Calculated properties

crystal & space group & method & result \\
\hline
K₂BaPuF₈ & I4̄m2, #119 & r2SCAN+U & n(Pu 5f) per atom summed over filled states 4.6; occupied Pu 5f band center relative to the valence band maximum -1.05 eV; n(F 2p) per atom summed over filled states 5.6; occupied F 2p band center relative to the valence band maximum -2.31 eV \\
BaCa₃S₄ & P6₃/mmc, #194 & r2SCAN+rVV10 & n(Ba 5p) per atom summed over filled states 6.0; occupied Ba 5p band center relative to the valence band maximum -11.99 eV; n(S 3p) per atom summed over filled states 5.4; occupied S 3p band center relative to the valence band maximum -1.40 eV \\
wurtzite GaP & P63mc & r2SCAN & n(Ga 4s) per atom summed over filled states 1.0; occupied Ga 4s band center relative to the valence band maximum -7.30 eV; n(Ga 4p) per atom summed over filled states 1.9; n(P 3p) per atom summed over filled states 3.7; occupied P 3p band center relative to the valence band maximum -3.17 eV \\
Ca₂NiRhGa & Imm2, #44 & r2SCAN & n(Ni 3d) per atom summed over filled states 9.0; occupied Ni 3d band center relative to the Fermi level -1.50 eV; n(Rh 4d) per atom summed over filled states 8.7; occupied Rh 4d band center relative to the Fermi level -2.17 eV; n(Ga 4s) per atom summed over filled states 1.5; occupied Ga 4s band center relative to the Fermi level -6.58 eV \\
NdTl₃ & Pm3̄m, #221 & r2SCAN & n(Nd 5d) per atom summed over filled states 2.3; occupied Nd 5d band center relative to the Fermi level -1.97 eV; n(Tl 6s) per atom summed over filled states 1.4; occupied Tl 6s band center relative to the Fermi level -6.22 eV; n(Tl 6p) per atom summed over filled states 1.7; occupied Tl 6p band center relative to the Fermi level -2.57 eV \\
Hf₂Ni₃Al₉ & C2/c, #15 & r2SCAN & n(Hf 5d) per atom summed over filled states 3.4; occupied Hf 5d band center relative to the Fermi level -2.71 eV; n(Ni 3d) per atom summed over filled states 8.9; occupied Ni 3d band center relative to the Fermi level -3.04 eV; n(Al 3p) per atom summed over filled states 2.2; occupied Al 3p band center relative to the Fermi level -4.47 eV \\
YNiZn & P-62m & r2SCAN & n(Y 4d) per atom summed over filled states 2.4; occupied Y 4d band center relative to the Fermi level -2.20 eV; n(Ni 3d) per atom summed over filled states 9.0; occupied Ni 3d band center relative to the Fermi level -1.80 eV; n(Zn 3d) per atom summed over filled states 9.9; occupied Zn 3d band center relative to the Fermi level -7.21 eV \\
Pb₂CoPaS₅ & Cmc2₁, #36 & r2SCAN & n(Pb 6s) per atom summed over filled states 1.9; occupied Pb 6s band center relative to the valence band maximum -7.91 eV; n(Pb 6p) per atom summed over filled states 1.4; n(Co 3d) per atom summed over filled states 7.6; occupied Co 3d band center relative to the valence band maximum -2.25 eV; n(Pa 6d) per atom summed over filled states 2.8 \\
La₆CoIn₂ & C2/m, #12 & r2SCAN & n(La 5d) per atom summed over filled states 2.2; occupied La 5d band center relative to the Fermi level -1.37 eV; n(La 4f) per atom summed over filled states 0.2; occupied La 4f band center relative to the Fermi level -1.22 eV; n(Co 3d) per atom summed over filled states 7.8; occupied Co 3d band center relative to the Fermi level -2.44 eV \\
AgTiVO₅ & C2/c, #15 & r2SCAN & n(Ag 4d) per atom summed over filled states 9.9; occupied Ag 4d band center relative to the valence band maximum -1.26 eV; n(Ti 3d) per atom summed over filled states 1.9; occupied Ti 3d band center relative to the valence band maximum -4.07 eV; n(V 3d) per atom summed over filled states 2.9; occupied V 3d band center relative to the valence band maximum -4.47 eV \\
VFe₆Al₅ & C2/m, #12 & r2SCAN & n(V 3d) per atom summed over filled states 3.9; occupied V 3d band center relative to the Fermi level -2.23 eV; n(Fe 3d) per atom summed over filled states 7.0; occupied Fe 3d band center relative to the Fermi level -2.24 eV; n(Al 3p) per atom summed over filled states 2.4; occupied Al 3p band center relative to the Fermi level -3.96 eV \\
Sr₄Nb₃MoO₁₂ & Im3̄m, #229 & r2SCAN+U & n(Nb 4d) per atom summed over filled states 2.9; occupied Nb 4d band center relative to the Fermi level -6.12 eV; n(Mo 4d) per atom summed over filled states 4.1; occupied Mo 4d band center relative to the Fermi level -4.60 eV; n(O 2p) per atom summed over filled states 5.0; occupied O 2p band center relative to the Fermi level -5.85 eV \\